Calculations on the reaction Mo(CH3NCH2)(N(CH3)2)3* → Mo(N(CH3)2)3* + CH3NCH2* on Mo(110) with r2SCAN+rVV10//rev-vdW-DF2 (remark: the same calculation in rev-vdW-DF2 missed its lab check) yield an activation barrier from the adsorbed reactant of 0.47 eV.
With RPBE//rev-vdW-DF2, we obtain for the decomposition of adsorbed CH3N(CH2)NH2 to adsorbed CH3NCH2 and NH2 over the Mo/N-terminated (001) surface of β-Mo2N an activation barrier from the adsorbed reactant of 0.29 eV.